First-principles data

monoclinic ZrO2 (space group P21/c), F on O's site next to Nb on Zr's site, charge +1, spin 1/2, on the O site with 3 Zr at a mean 2.09 Å, about C1 symmetry, nucleus: Zr with 7 O at 2.05 to 2.31 Å, 3.5 Å from the atom with the most spin; r²SCAN on HSE06 geometries (remark: hardly checked against measurements for such a metal; the isotropic part lacks core polarization; in a test radical the isotropic part was over 25% off the all-electron value); ⁹¹Zr anisotropic hyperfine coupling constant b (A∥ = a + 2b): -0.37 MHz
HfZrO4 (hafnium zirconate) (space group Pc), pair made of lanthanum at the hafnium position and tungsten at the hafnium position, polar orthorhombic phase, Hf and Zr in alternate (001) planes, charge -2, spin 3/2, about C1 symmetry, nucleus: Zr with 7 O at 2.08 to 2.22 Å, 3.43 Å from the atom with the most spin; r²SCAN on HSE06 geometries (remark: hardly checked against measurements for such a metal; the isotropic part lacks core polarization; in a test radical the isotropic part was over 25% off the all-electron value); ⁹¹Zr anisotropic hyperfine coupling constant b (A∥ = a + 2b): -0.32 MHz